Simulation summary

- the gas-phase reaction CH3CH2CH2CH3 → CH3CHCHCH3 + H2: rev-vdW-DF2//PBE0-D3(BJ) (remark: not checked against measurements) ΔHr(T = 298 K) 104.1 kJ mol⁻¹
- vapor-phase ligand metathesis of ZrF4 with Al(C2H5)3 giving Zr(C2H5)F3 and Al(C2H5)2F: ωB97M-V//ωB97X-D3(BJ) (remark: not checked against measurements) ΔHr(T = 298 K) 16.4 kJ mol⁻¹, free enthalpy of reaction ΔrG at 100 °C and 1 bar 3.5 kJ mol⁻¹, free enthalpy of reaction ΔrG at 200 °C and 1 bar 0.3 kJ mol⁻¹, free enthalpy of reaction ΔrG at 300 °C and 1 bar -2.9 kJ mol⁻¹, free enthalpy of reaction ΔrG at 400 °C and 1 bar -6.1 kJ mol⁻¹
- gas-phase reaction Mo(CO)5 + SiF(OH)(OSiH3)2 → MoH(OSiF(OSiH3)2)(CO)5, second reactant: a molecular model of a silanol beside a fluoride; surface modeled: silica: PBE0-D3(BJ)//ωB97X-D3(BJ) (remark: not checked against measurements; the product's new H bridges the metal and a ligand's carbon) ΔHr(T = 298 K) 20.5 kJ mol⁻¹
- gas-phase silylation Ni(acac)2 + Si2H6 → Ni(SiH3)(acac) + SiH3OC(CH3)(CHC(CH3)(O)), acac: acetylacetonate: PBE0-D3(BJ)//ωB97X-D3(BJ) (remark: not checked against measurements; a ground state's spin is unsure) ΔHr(T = 298 K) 111.9 kJ mol⁻¹
- gas-phase reaction Pt(MeCp)Me3 + H2 → Pt(MeCp)HMe2 + CH4: ωB97M(2)//PBE0-D3(BJ) (remark: not checked against measurements) 298 K reaction enthalpy -67.8 kJ mol⁻¹
- gas-phase reaction HfCpCl3 + Si(O)(OSiH3)2 → Hf(OSi(OSiH3)2(cyclo[CHCHCHCHCH]))Cl3, second reactant: a molecular model of a silanone, which is an Si=O; surface modeled: silica: ωB97M-V//ωB97X-D3(BJ) (remark: not checked against measurements; the new group bends back onto the metal, which a surface may not allow) ΔHr(T = 298 K) -224.9 kJ mol⁻¹, free enthalpy of reaction ΔrG at 100 °C and 1 bar -150.0 kJ mol⁻¹, free enthalpy of reaction ΔrG at 200 °C and 1 bar -129.2 kJ mol⁻¹, free enthalpy of reaction ΔrG at 300 °C and 1 bar -108.4 kJ mol⁻¹, free enthalpy of reaction ΔrG at 400 °C and 1 bar -87.7 kJ mol⁻¹
- vapor-phase ligand metathesis of GaF3 with SiH2Cl2 giving GaHF2 and SiHCl2F: PBE0-D3(BJ)//ωB97X-D3(BJ) (remark: not checked against measurements) ΔHr(T = 298 K) -88.5 kJ mol⁻¹
- gas-phase reaction Al(C2H5)2(dmap) → AlH(C2H5)(dmap) + C2H4, dmap: 1-dimethylamino-2-propoxide: optB88-vdW//PBE0-D3(BJ) (remark: the same calculation in ωB97M-V missed its lab check) ΔHr(T = 298 K) 109.1 kJ mol⁻¹